Simulation summary

DFT-r2SCAN run on YBi2O4At [P4/mmm] finished: E_form = -2.04 eV atom⁻¹
r2SCAN shifted to the HSE06 gap run on CrInO4Cl [#12] finished: direct-transition absorption onset at α = 1 × 10⁴ cm⁻¹ = 3.73 eV, calculated onset energy in excess of the band gap Eg = 0.11 eV, direct-transition absorption onset at α = 10 × 10⁴ cm⁻¹ = 3.93 eV, direct-transition absorption coefficient α(589 nm) = 0.00 per μm, maximum theoretical PV efficiency for a 0.5-micrometer-thick absorber (direct absorption only) = 0.4 %
DFT-r2SCAN run on Sn2ZnNi8 [#71] finished: E_form = -0.07 eV atom⁻¹
DFT-r2SCAN run on AuPtSr5 [#11] finished: cell volume per atom = 39.0 Å³ per atom
DFT-r2SCAN run on tetragonal zinc phosphide finished: effective mass of electrons = 0.21 mₑ
DFT-r2SCAN run on Co10HfSc [#47] finished: mean atoms-in-molecules (AIM) basin volume for Sc = 10.8 Å³, mean atoms-in-molecules (AIM) basin volume for Hf = 13.9 Å³, mean atoms-in-molecules (AIM) basin volume for Co = 13.0 Å³
DFT-r2SCAN run on Ba5Ga5Sn [P-6m2] finished: n(Sn 5s) per atom summed over filled states = 1.7, Sn 5s-band center vs. EF (occupied states) = -6.41 eV, n(Sn 5p) per atom summed over filled states = 4.3, Sn 5p-band center vs. EF (occupied states) = -1.06 eV
r2SCAN+rVV10 run on AgRbBrCl [#63] finished: formation energy relative to the convex hull = 23 meV atom⁻¹, cohesive energy of the solid = 3.03 eV atom⁻¹, D_calc = 4.51 g/cc